Calculated properties

We ran DFT (r2SCAN) on Sr on Hf's site in monoclinic HfO2 (P21/c) (net spin 2 μB at charge +2 and 1 μB at charge +1, in a metastable form at charge +1) (remark: one charge would lose its carrier to a band; such energies were too low in their lab check) and found that its vertical photoluminescence energy for electron capture at charge +2 is 3.69 eV.